[r2SCAN+U] VHf₂Sr₃O₉ (C2/m): energy above hull = 34 meV/atom, density = 6.90 g/cm³, formation energy with spin-orbit coupling = -3.442 eV/atom